Computed values

Calculations on Cd5TeSe4 (space group R3m) with DFT (r2SCAN) yield a formation energy of -0.71 eV/atom. Calculations on sodium germanate (Na2GeO3) (space group Cmc21) with DFT (r2SCAN) yield a formation energy of -1.95 eV/atom. Calculations on In2SeS (space group P3m1) with r2SCAN+rVV10 yield a formation energy of -0.52 eV/atom. With r2SCAN+U, we obtain for Ni7SnGe12O32 (space group Cm) a formation energy of -1.63 eV/atom. With r2SCAN+rVV10, we obtain for Tl3VSe2S2 (space group Fmm2) a formation energy of -0.68 eV/atom. With DFT (r2SCAN), we obtain for Be35WSe36 (space group P3m1) a formation energy of -0.85 eV/atom. Calculations on TmMnGe (space group Pnma) with DFT (r2SCAN) yield a formation energy of -0.71 eV/atom. With DFT (r2SCAN), we obtain for thallium metaphosphate (TlPO3) (space group P-421c) a formation energy of -1.99 eV/atom. With HSE06+D3, we obtain for Y12In11AlS36 (space group Pm) a formation energy of -1.50 eV/atom. With DFT (PBEsol), we obtain for Zr5Sb4 (space group P63/mcm) a formation energy of -0.77 eV/atom. Calculations on ordered Mg0.4Cd0.2Zn0.4S (space group P1) with DFT (r2SCAN) yield a formation energy of -1.21 eV/atom. With DFT (r2SCAN), we obtain for Ca2CuGa3 (space group Cm) a formation energy of -0.50 eV/atom. With DFT (r2SCAN), we obtain for TiMo2AlC2 (space group P63/mmc) a formation energy of -0.52 eV/atom. With r2SCAN+rVV10, we obtain for Cd2Zn2TeSe3 (space group C2) a formation energy of -0.70 eV/atom. With r2SCAN+rVV10, we obtain for YbNiSn (space group Pnma) a formation energy of -0.62 eV/atom. With DFT (r2SCAN), we obtain for LiMg32Pt16Sn15 (space group Fmm2) a formation energy of -0.60 eV/atom. Calculations on FeAlO4 (space group P21/c) with DFT (r2SCAN) yield a formation energy of -2.03 eV/atom. Calculations on Dion–Jacobson rubidium lanthanum tantalate with hybrid DFT (HSE06) yield a formation energy of -3.04 eV/atom. Calculations on Ti2Mn4Al3 (space group P-3m1) with DFT (r2SCAN) yield a formation energy of -0.31 eV/atom. Calculations on VZn2Al (space group P4/mmm) with DFT (r2SCAN) yield a formation energy of -0.20 eV/atom. Calculations on cubic Laves phase YCo2 (space group Fd-3m) with DFT (r2SCAN) yield a formation energy of -0.08 eV/atom. Calculations on Na2ZrTe3 (space group C2/m) with r2SCAN+rVV10 yield a formation energy of -1.13 eV/atom. Calculations on K6ZnSe4 (space group P63mc) with r2SCAN+rVV10 yield a formation energy of -1.28 eV/atom. With r2SCAN+U, we obtain for Cu32Cd15PdO64 (space group P1) a formation energy of -0.82 eV/atom.